Computed values

PBEsol+DMFT at 600 K with a fixed double counting run on SrCa3Ti3VN8 in Pmm2, double counting: fixed, bands: pbesol, kelvin: 600 finished: minimum of the magnetic-ion character at the VBM and at the CBM (DMFT, 0 if gapless or if the gap is set by a wide band) = 0.00 %
PBEsol+DMFT at 600 K with a fixed double counting run on Ti2N2S in P63/mmc, double counting: fixed, bands: pbesol, kelvin: 600 finished: minimum of the magnetic-ion character at the VBM and at the CBM (DMFT, 0 if gapless or if the gap is set by a wide band) = 0.00 %
PBEsol+DMFT at 600 K with U = 4.1 eV and a fixed double counting run on Co4Pd in I4/m, u: 4.1, double counting: fixed, bands: pbesol, kelvin: 600 finished: minimum of the magnetic-ion character at the VBM and at the CBM (DMFT, 0 if gapless or if the gap is set by a wide band) = 0.00 %
r2SCAN+DMFT at 600 K run on Li2VN2 in P42/nmc, double counting: following, bands: r2scan, kelvin: 600 finished: minimum of the magnetic-ion character at the VBM and at the CBM (DMFT, 0 if gapless or if the gap is set by a wide band) = 0.00 %
PBEsol+DMFT at 600 K with J = 1.1 eV and a fixed double counting run on MnCo3Ga12 in Amm2, j: 1.1, double counting: fixed, bands: pbesol, kelvin: 600 finished: minimum of the magnetic-ion character at the VBM and at the CBM (DMFT, 0 if gapless or if the gap is set by a wide band) = 0.00 %
PBEsol+DMFT at 600 K with a fixed double counting run on Sc3VFe5 in R-3m, double counting: fixed, bands: pbesol, kelvin: 600 finished: minimum of the magnetic-ion character at the VBM and at the CBM (DMFT, 0 if gapless or if the gap is set by a wide band) = 0.00 %
PBEsol+DMFT at 600 K with a fixed double counting run on Co3Pd5 in P4/nmm finished: minimum of the magnetic-ion character at the VBM and at the CBM (DMFT, 0 if gapless or if the gap is set by a wide band) = 0.00 %, mean persistent Co moment (DMFT) = 1.70 μB
PBEsol+DMFT at 600 K with J = 0.7 eV and a fixed double counting run on Lu6MnCo9Si2 in P-3m1, j: 0.7, double counting: fixed, bands: pbesol, kelvin: 600 finished: minimum of the magnetic-ion character at the VBM and at the CBM (DMFT, 0 if gapless or if the gap is set by a wide band) = 0.00 %